Simulation summary

crystal & space group & case & method & calculated smallest direct gap [eV] & experiment \\
\hline
indium gallium aluminum phosphide (InGaAlP₃) & P3m1, no. 156 & - & HSE06@PBE & 1.622 & - \\
β-Si₃N₄ & P6₃/m, no. 176 & +0.75% biaxial strain in the (0001) plane & HSE06@PBE & 6.005 & unstrained Si3N4 (c (cubic), Fd-3m): band gap = 4.8 eV \\
TiSiC₂ & R3m, no. 160 & -0.8% uniaxial strain along [0001] & HSE06+D3(BJ) & 2.250 & - \\
ZrGe2SiO8 & C2 & -3% biaxial strain in the (001) plane & GGA-PBEsol & 4.418 & - \\